Calculations on In3NAs2 (P3m1) with MS2 yield a D(E) averaged from about 0.4 eV below to about 0.4 eV above E_F of 0.125 states/eV per atom.
With DFT (PBEsol), we obtain for C-site B in ordered Ti2In0.5Al0.5C (P-6m2) (1 in 8) a D(E) averaged from about 0.4 eV below to about 0.4 eV above E_F of 0.401 states/eV per atom.
Calculations on MoN (P63/mmc) with revPBE yield a D(E) averaged from about 0.4 eV below to about 0.4 eV above E_F of 0.419 states/eV per atom.
Calculations on the neutral W vacancy in WAlBi (I4mm) (27-atom cell) with AM05 yield a D(E) averaged from about 0.4 eV below to about 0.4 eV above E_F of 0.373 states/eV per atom.
Calculations on ordered Hf0.5Ti0.5C (Pmmn) with DFT (PBE) yield a D(E) averaged from about 0.4 eV below to about 0.4 eV above E_F of 0.155 states/eV per atom.
Calculations on N-site O in ordered W0.5Mo0.5N (P63/mmc) (1 in 16) with DFT-LDA yield a D(E) averaged from about 0.4 eV below to about 0.4 eV above E_F of 0.408 states/eV per atom.
Calculations on Cd3Se2Te (P-3m1) with DFT (PBE) yield a D(E) averaged from about 0.4 eV below to about 0.4 eV above E_F of 0.237 states/eV per atom.
With DFT (PBEsol), we obtain for Si2GeC (P-4m2) a D(E) averaged from about 0.4 eV below to about 0.4 eV above E_F of 0.201 states/eV per atom and a max. Γ phonon freq. (computed cell) of 610.3 cm⁻¹.